DFT results

The reaction O-H* + MoO2Cl2 → O-MoO2Cl* + HCl on w-CoO(0001) with a bridging OH density of 5.7 × 10¹⁴ cm⁻² (Co native oxide model) (1.40 nm² cell) was studied in rev-vdW-DF2//r²SCAN+rVV10 (remark: r2SCAN+rVV10 missed its lab check on barriers; a lower path may exist; a structure isn't fully relaxed; includes a rearrangement of the surface; other bonds change too; this method nearly closes the oxide's gap), where its activation energy from the adsorbed state equals 1.37 eV.
the third transition state in the aqueous cleavage of the B-N bond of B(OH)2-NHB(NH2)2 (a cluster model of boron nitride) by water (3 further explicit waters, in pure water, associative path; at this point: B-N breaks) was studied in B3LYP-D4/C-PCM, where its boron–nitrogen separation along the bond to the leaving group equals 2.074 Å and its unsigned wavenumber of the imaginary mode equals 273 cm-1.